Computed values

| Compound | Symmetry | Case | Functional | D(E) averaged from about 0.2 eV below to about 0.2 eV above EF [states/eV per atom] | Spin polarization near the Fermi level [%] |
|---|---|---|---|---|---|
| L11 NiCu(10-10) | R-3m | 3.6 Å thin film | GGA-PBEsol | 1.280 | -65.83 |